Computed values

| compound | case | method | remark | intrinsic Ec from the steepest slope of the path (forward) [MV/cm] | backward-switching intrinsic Ec, from the steepest gradient of the energy–polarization path [MV/cm] |
|---|---|---|---|---|---|
| Pca2₁ ZrO2 with Ca on 3.12% and W on 3.12% of the cation sites | zero stress, single Zr30CaWO64 SQS, homogeneous polarization switching via the tetragonal phase | r2SCAN+rVV10 | this method missed its lab check; real films switch at far lower fields | 9.7 | 7.7 |